DFT-r2SCAN gives Hg₂Cd₃S₃Te₂ (space group R3m) a K_0 of 49 GPa. DFT-HSE06 gives Mg3Sc2O6 (space group R3m) a K_0 of 145 GPa. DFT-PBEsol predicts that Ga₅InN₆ (space group Pmm2) has a K_0 of 176 GPa. MACE-MPA-0 (machine-learned potential) gives CaMgCu₂Sb₂ (space group P3̄m1) a K_0 of 54 GPa.